DFT results

[DFT-HSE06] CsH4MnO2F4 (C2/c, no. 15), neutral vacancy on the F sublattice (site 2 of 2), 24-atom cell, from the pure elements (remark: doubtful: it includes the strain energy of another functional's geometry): formation energy = 3.03 eV
[DFT-r2SCAN] Cu2CeSi2 (I4/mmm, no. 139), neutral Cu antisite on the Ce site, 25-atom cell, from the pure elements: formation energy = 4.22 eV
[r²SCAN+SOC] ZrHf4C2N3 (I4mm, no. 107), neutral vacancy on the Zr sublattice, 50-atom cell, from the pure elements (remark: doubtful: it includes the strain energy of another functional's geometry): formation energy = 6.23 eV
[DFT-HSE06] Zn3Cd3S4Te2 (P3m1, no. 156), neutral vacancy on the S sublattice (site 2 of 4), 36-atom cell, from the pure elements: formation energy = 3.34 eV
[DFT-r2SCAN] AuSrSi (P3m1, no. 156), neutral vacancy on the Si sublattice, 54-atom cell, from the pure elements: formation energy = 1.03 eV
[GAM] InOsBa2O6 (Fm-3m, no. 225), neutral vacancy on the In sublattice, 40-atom cell, from the pure elements (remark: not the ground state; doubtful: it includes the strain energy of another functional's geometry): formation energy = 2.82 eV
[rev-vdW-DF2] ordered LiSn0.5Ge0.5S2 (Cm, no. 8), neutral vacancy on the S sublattice (site 1 of 3), 32-atom cell, from the pure elements (remark: doubtful: it includes the strain energy of another functional's geometry): formation energy = 1.99 eV
[SCAN+rVV10] Sr6N2OF3 (C2/m, no. 12), neutral Cu interstitial, 36-atom cell, from the pure elements (remark: doubtful: it includes the strain energy of another functional's geometry): formation energy = 2.43 eV
[MACE-MPA-0 (machine-learned potential)] CuRh2Mo (I4/mmm, no. 139), neutral vacancy on the Mo sublattice, 32-atom cell, from the pure elements: formation energy = 2.52 eV
[DFT-PBEsol] InNi2Y (P63/mmc, no. 194), neutral vacancy on the Ni sublattice, 32-atom cell, from the pure elements: formation energy = 0.68 eV
[DFT-r2SCAN] BiZn3Pd12 (P4/mmm, no. 123), neutral vacancy on the Zn sublattice (site 1 of 2), 32-atom cell, from the pure elements: formation energy = 2.44 eV
[DFT-PBEsol] NiCo3 (P63/mmc, no. 194), neutral vacancy on the Ni sublattice, 24-atom cell, Co-rich: formation energy = 2.07 eV
[DFT-r2SCAN] Mn2FePdNi8 (Amm2), neutral H interstitial, 24-atom cell, from the pure elements: formation energy = 0.17 eV
[DFT-HSE06] ZrSc2S3 (P63/mmc, no. 194), neutral vacancy on the Sc sublattice, 36-atom cell, from the pure elements (remark: doubtful: it includes the strain energy of another functional's geometry): formation energy = 0.67 eV
[optB88-vdW] Mo3Se3I (R-3, no. 148), neutral I antisite on the Mo site, 28-atom cell, from the pure elements (remark: doubtful: it includes the strain energy of another functional's geometry): formation energy = 4.35 eV
[r²SCAN+SOC] InNbMg2 (P4/mmm, no. 123), neutral Mg antisite on the In site, 32-atom cell, from the pure elements: formation energy = 0.90 eV
[SCAN] Ti2Nb2Ge7Si (C2), neutral Nb vacancy (next to 8 Ge and 2 Si), 24-atom cell, from the pure elements (remark: doubtful: it includes the strain energy of another functional's geometry): formation energy = 2.85 eV
[DFT-PBEsol] SnPt2MgSr (I-4m2, no. 119), neutral Mg antisite on the Pt site, 25-atom cell, from the pure elements: formation energy = 1.62 eV
[DFT (LDA)] MnCl4 (manganese tetrachloride) (P2/c, no. 13), neutral native Cl interstitial, 30-atom cell, Cl-rich (remark: doubtful: it includes the strain energy of another functional's geometry): formation energy = 0.24 eV
[PET-OMat-S (machine-learned potential)] CuNaRbP (P21/m, no. 11), neutral vacancy on the P sublattice, 32-atom cell, from the pure elements: formation energy = 2.81 eV
[DFT-r2SCAN] ScAl2N3 (Cm), neutral Al-on-Sc antisite (site 2 of 2), 36-atom cell, from the pure elements: formation energy = 0.10 eV
[rVV10] TiSn3S6Se2 (P-3m1), neutral Sn vacancy (next to 3 S and 3 Se), 36-atom cell, from the pure elements: formation energy = 1.54 eV
[DFT-HSE06] GaCu3La2 (Fmmm, no. 69), neutral La antisite on the Ga site, 36-atom cell, from the pure elements (remark: doubtful: it includes the strain energy of another functional's geometry): formation energy = 2.15 eV
[DFT-r2SCAN] CoGeTe (Pbca), neutral Ge interstitial, 24-atom cell, from the pure elements: formation energy = 3.70 eV
[r²SCAN+D3(BJ)-ATM] ZnCd2SSe2 (Pm, no. 6), neutral vacancy on the Zn sublattice (next to 2 S and 2 Se), 48-atom cell, from the pure elements (remark: doubtful: it includes the strain energy of another functional's geometry): formation energy = 3.85 eV
[r²SCAN+D3(BJ)] Zn2CdS2Te (P3m1, no. 156), neutral vacancy on the Zn sublattice (next to 3 S and 1 Te), 24-atom cell, from the pure elements (remark: doubtful): formation energy = 2.97 eV
[DFT-HSE06] AgW3 (Pm-3m, no. 221), neutral Ag antisite on the W site, 32-atom cell, W-rich (remark: doubtful: it includes the strain energy of another functional's geometry): formation energy = -1.75 eV
[DFT (LDA)] chalcopyrite ZnGeSb2 (I-42d, no. 122), neutral vacancy on the Zn sublattice, 32-atom cell, from the pure elements: formation energy = 1.12 eV
[r²SCAN+rVV10] FeSr4SbO8 (Cmmm, no. 65), neutral vacancy on the O sublattice (next to 1 Fe), 28-atom cell, from the pure elements (remark: not the ground state): formation energy = 5.17 eV
[MACE-MPA-0 (machine-learned potential)] ordered In0.875Al0.125As0.625Sb0.375 (Pm, no. 6), neutral In antisite on the As site (site 3 of 5), 32-atom cell, from the pure elements: formation energy = 1.32 eV
[DFT-HSE06] HgSr2P2 (Cmc21, no. 36), neutral vacancy on the Sr sublattice (5-fold site), 30-atom cell, from the pure elements (remark: doubtful: it includes the strain energy of another functional's geometry): formation energy = 5.10 eV
[DFT-HSE06] Ga2Ru2YC (P4/mmm, no. 123), neutral vacancy on the C sublattice, 24-atom cell, from the pure elements (remark: doubtful: it includes the strain energy of another functional's geometry): formation energy = -0.71 eV